We ran derived from AMSET without the carriers' screening of phonons (r2SCAN's bands fitted to HSE06's, with spin-orbit coupling), and from the phonons' Boltzmann equation (r2SCAN) on Zn₂PI [#122] and found that its peak figure of merit with holes at 900 K for the lattice scaled from 300 K is 1.012.
We ran hybrid DFT (HSE06) on Ga₄SrO₇ [#15] and found that its birefringence at 193 nm on HSE06's bands is 0.018 and its refractive index at 193 nm on HSE06's bands is 1.91.
We ran r2SCAN+U with the gap of HSE06, with independent particles on CaNi₃C₄O₁₂ [#155] and found that its film's extinction coefficient k at 193 nm is 0.32 and its film's refractive index n at 193 nm is 2.05.
We ran DFT (r2SCAN) on Ta₇GdO₁₉ [#188] and found that its shear modulus is 53 GPa and its Young's modulus is 147 GPa.
When Y3Ti4O12 [Im-3m] is calculated with DFT (r2SCAN), the energy of formation is -3.40 eV per atom.
We ran DFT (r2SCAN) on the (2 0 1̄) surface plane of matsubaraite (Ti₅Sr₄Si₄O₂₂) [#12] and found that its surface energy is 1.23 J/m².
When Ag2CdSiSeS3 [Cm] is calculated with BSE on r2SCAN, the linear dichroism of the S K edge is 0.31 Mb and the depth of the S K edge's first peak under the conduction band by the Bethe-Salpeter equation is -1.1 eV.
When Sn₂MgO₃ [#63] is calculated with DFT (r2SCAN), the net moment is 0.00 μB per atom.